DFT results

With r2SCAN+rVV10, we obtain for a T-phase (P42/nmc) Hf0.5Zr0.5O2 (100) film with 8 layers of metal ions and vacuum on both sides (indexed on a 3.6 × 3.6 × 5.2 Å cell, Hf and Zr in alternate planes, with 3 × (O replaced by 2 F) on each face per 37 Å² cell) (remark: not checked against measurements; it may have no barrier to the lower form; only metastable) a cation interlayer relaxation Δd_1,2 vs. bulk (counted from the higher-E_vac surface) of 10.1 %, a cation interlayer relaxation Δd_2,3 vs. bulk (counted from the higher-E_vac surface) of -2.2 %, a cation interlayer relaxation Δd_3,4 vs. bulk (counted from the higher-E_vac surface) of 1.2 %, a cation interlayer relaxation Δd_4,5 vs. bulk (counted from the higher-E_vac surface) of 1.8 %, a cation interlayer relaxation Δd_5,6 vs. bulk (counted from the higher-E_vac surface) of -4.7 % and a cation interlayer relaxation Δd_6,7 vs. bulk (counted from the higher-E_vac surface) of 10.8 %.
With r2SCAN+rVV10, we obtain for a free-standing (001) film of 3 cation layers cut from polar orthorhombic (Pca21) ZrO2 (polar axis c, with 1 × (OH⁻ added on the positive face and H⁺ added on the negative face) per 27 Å² cell) (remark: not checked against measurements) an expansion (+) or contraction (−) of the 1–2 cation layer spacing relative to bulk (numbering starts at the face the polarization points toward) of -3.2 % and an expansion (+) or contraction (−) of the 2–3 cation layer spacing relative to bulk (numbering starts at the face the polarization points toward) of -2.2 %.
Calculations on a free-standing (001) film of 6 cation layers cut from monoclinic (P21/c) HfO2 (with 2 HF taken up on each face per 26 Å² cell) with r2SCAN+rVV10 (remark: not checked against measurements; sensitive to the arrangement of H) yield a cation interlayer relaxation Δd_1,2 vs. bulk (counted from the higher-E_vac surface) of 0.8 %, a cation interlayer relaxation Δd_2,3 vs. bulk (counted from the higher-E_vac surface) of 0.1 %, a cation interlayer relaxation Δd_3,4 vs. bulk (counted from the higher-E_vac surface) of 0.0 %, a cation interlayer relaxation Δd_4,5 vs. bulk (counted from the higher-E_vac surface) of -0.2 % and a cation interlayer relaxation Δd_5,6 vs. bulk (counted from the higher-E_vac surface) of 1.0 %.
Calculations on a free-standing (100) film of 6 cation layers cut from brookite (Pbca) TiO2 (indexed on a 9.2 × 5.4 × 5.1 Å cell, bare) with r2SCAN+rVV10 (remark: this method missed its lab check) yield a bulk-referenced out-of-plane strain between cation planes 1 and 2 (labeled from the surface, two-face average) of -3.5 %, a bulk-referenced out-of-plane strain between cation planes 2 and 3 (labeled from the surface, two-face average) of 0.0 % and a bulk-referenced out-of-plane strain between cation planes 3 and 4 (labeled from the surface, two-face average) of -0.9 %.